We ran HSE06 ΔSCF on r²SCAN+rVV10 geometries on a C atom (in C3H7O; bonded to 3 H and C; C-C 1.54 Å) of reacted iPrOH (split into C3H7O (on Al) and H (on N)) on pristine AlN (10-10) facet (θ = 1.08 nm⁻²) (remark: not checked against measurements; other products may be lower) and found that its core-level C 1s binding-energy shift (relative to C bonded to 3 H and C in gaseous iPrOH) is -0.95 eV.
We ran RPBE ΔSCF on r²SCAN+rVV10 geometries on a C atom (in C5H7O2; bonded to O and 2 C, and to Ru of the surface) of the adsorbed product of the step Cu(acac)2 → Cu(acac)* + acac* on bare Ru(0001) (coverage 0.99 per nm²) (remark: not checked against measurements; the product may have lower forms) and found that its core-level C 1s binding-energy shift (relative to C bonded to 4 H in gaseous CH4, after adding the adsorbate-free surface's work function) is -0.09 eV.
When a C atom (in C4H11O3Si; bonded to 3 H and C; one of 2 alike) of the adsorbed product of the step O-Si(OEt)3* + H2O → O-Si(OH)(OEt)2* + EtOH (earlier: Si(OEt)4 binds at O-H and loses OEt as EtOH) on α-cristobalite SiO2 (101) with silanol number α_OH = 4.9 nm⁻² (single silanols) (θ = 0.61 nm⁻²) is calculated with PBEsol ΔSCF on r²SCAN+rVV10 geometries (remark: not checked against measurements; the product may have lower forms), the core-level C 1s binding-energy shift (relative to C bonded to 3 H and C in gaseous Si(OEt)4) is -0.26 eV.
When a C atom (in C10H10Ru; bonded to H and 2 C, and to Si of the surface) of reacted RuCp2 (rearranged) on clean (010) face of orthorhombic NiSi (Pnma, shortest axis b) (θ = 0.89 nm⁻²) is calculated with PBEsol ΔSCF on r²SCAN+rVV10 geometries (remark: not checked against measurements; the thin slab distorts; the surface is metastable, as it has a lower form; other products may be lower), the core-level C 1s binding-energy shift (relative to C bonded to H, 2 C and Ru in gaseous RuCp2, after adding the adsorbate-free surface's work function) is -0.94 eV.
When a C atom (bonded to 2 H and 2 C) of intact adsorbed EtCOOH on amorphous Al2O3 surface with OH at an areal density of 7.2 nm⁻² (θ = 0.90 nm⁻²) is calculated with r²SCAN ΔSCF on r²SCAN+rVV10 geometries (remark: not checked against measurements; one small patch, and a learned potential made the glass; the surface is metastable, as it has a lower form), the core-level C 1s binding-energy shift (relative to C bonded to 2 H and 2 C in gaseous EtCOOH) is -0.26 eV, the initial-state part of the C 1s shift (relative to C bonded to 2 H and 2 C in gaseous EtCOOH) is 0.54 eV and the final-state (screening) part of the C 1s shift (relative to C bonded to 2 H and 2 C in gaseous EtCOOH) is -0.80 eV.
We ran HSE06 ΔSCF on r²SCAN+rVV10 geometries on a C atom (bonded to 3 H and C) of intact adsorbed EtOH on amorphous HfO2 with 6.7 OH per nm² (coverage 0.84 per nm²) (remark: not checked against measurements; one small patch, and a learned potential made the glass) and found that its core-level C 1s binding-energy shift (relative to C bonded to 3 H and C in gaseous EtOH) is -1.01 eV.
When a C atom (in CH; bonded to H, and to O and Ir of the surface) of reacted CH2 (split into CH (on Ir and O) and H (on Ir)) on p(2×2)-O/Ir(111) (0.25 ML, fcc hollow) (θ = 0.98 nm⁻²) is calculated with r²SCAN ΔSCF on r²SCAN+rVV10 geometries (remark: not checked against measurements; other products may be lower), the core-level C 1s binding-energy shift (relative to C bonded to 4 H in gaseous CH4, after adding the adsorbate-free surface's work function) is 0.07 eV, the initial-state part of the C 1s shift (relative to C bonded to 4 H in gaseous CH4, after adding the adsorbate-free surface's work function) is 4.62 eV and the final-state (screening) part of the C 1s shift (relative to C bonded to 4 H in gaseous CH4, after adding the adsorbate-free surface's work function) is -4.55 eV.
When a C atom (bonded to 3 H and C; one of 2 alike) of intact adsorbed acetone on bare Si(100), with buckled dimers (p(2×2)) (coverage 0.85 per nm²) is calculated with HSE06 ΔSCF on r²SCAN+rVV10 geometries (remark: not checked against measurements), the core-level C 1s binding-energy shift (relative to C bonded to 3 H and C in gaseous acetone) is -1.72 eV.
When a C atom (bonded to 1 O at 1.49 Å and 3 Si at 1.86 to 1.95 Å; 0.7 Å into the 4H-SiC from the interface at the C face (000-1) of 4H-SiC) in a stack of SiO2/4H-SiC stack with (0001) and (000-1) interfaces is calculated with PBEsol ΔSCF on HSE06 geometries (remark: atoms' shifts narrowly missed their lab check; one small model of the interface), the core-level C 1s binding-energy shift (relative to the mean line inside the 4H-SiC) is 1.66 eV, the initial-state part of the C 1s shift (relative to the mean line inside the 4H-SiC) is 1.43 eV and the final-state (screening) part of the C 1s shift (relative to the mean line inside the 4H-SiC) is 0.23 eV.
We ran r²SCAN ΔSCF on r²SCAN+rVV10 geometries on a C atom (bonded to 2 H and O, and to Rh of the surface) of intact adsorbed HCHO on bare Rh(111) (coverage 1.01 per nm²) (remark: not checked against measurements) and found that its core-level C 1s binding-energy shift (relative to C bonded to 2 H and O in gaseous HCHO, after adding the adsorbate-free surface's work function) is -5.17 eV, its initial-state part of the C 1s shift (relative to C bonded to 2 H and O in gaseous HCHO, after adding the adsorbate-free surface's work function) is -0.53 eV and its final-state (screening) part of the C 1s shift (relative to C bonded to 2 H and O in gaseous HCHO, after adding the adsorbate-free surface's work function) is -4.64 eV.
When a C atom (bonded to N and 2 C; one of 2 alike) of intact adsorbed benzotriazole on (110) surface of molybdenum with a 2×1 superstructure of oxygen in threefold hollows at half-monolayer coverage (θ = 0.89 nm⁻²) is calculated with PBEsol ΔSCF on r²SCAN+rVV10 geometries (remark: not checked against measurements), the core-level C 1s binding-energy shift (relative to C bonded to N and 2 C in gaseous benzotriazole, 1.38, 1.40 and 1.41 Å from its heavy neighbours, after adding the adsorbate-free surface's work function) is -0.41 eV.
When a C atom (bonded to 3 H and C) of intact adsorbed acetic acid on Ge(100)-p(2×2) (clean, buckled dimers) (θ = 0.78 nm⁻²) is calculated with HSE06 ΔSCF on r²SCAN+rVV10 geometries (remark: not checked against measurements; less sure, as electrons probably drifted into a level that the hole pulls down), the core-level C 1s binding-energy shift (relative to C bonded to 3 H and C in gaseous AcOH) is -0.42 eV.